Simulation summary

With DFT-PBE, we obtain for a (001)-oriented surface of AgFeAs (P4/nmm) (12.2 Å thick film) (remark: doubtful) a surface energy of 0.68 J/m².
With DFT-r2SCAN, we obtain for a neutral oxygen monovacancy in spinel MgCo2O4 (28-atom supercell) a mean outward shift of the defect site's first shell of neighbours of -0.065 Å and a largest shift of a host atom of 0.118 Å.